Calculated properties

Q: What does HSE06 hybrid DFT give for a substitutional Zn at the Ga dangling-bond site (three N neighbours) near the interface between SiO2 and the polar faces of GaN (0.7 Å inside GaN from interface 1, SiO2/GaN on the (0001) Ga face) (remark: one site in one model; a hybrid's energy for a metal is a doubtful reference; not checked against measurements)?
A: The passivation reaction energy (negative if exothermic) exchanging atoms with hcp Zn and α-Ga (Fermi level at mid-gap of GaN) is 0.63 eV.

Q: What does HISS give for a Ga dangling bond (backed by three N) with Zn in place of the Ga near the interface of Al2O3 on Al0.25Ga0.75N(0001) (0.8 Å inside Al0.25Ga0.75N from interface 1, Al2O3/Al0.25Ga0.75N on the (0001) Ga face) (remark: one site in one model; a hybrid's energy for a metal is a doubtful reference; not checked against measurements)?
A: The passivation reaction energy (negative if exothermic) exchanging atoms with hcp Zn and α-Ga (Fermi level at mid-gap of Al0.25Ga0.75N) is 0.41 eV.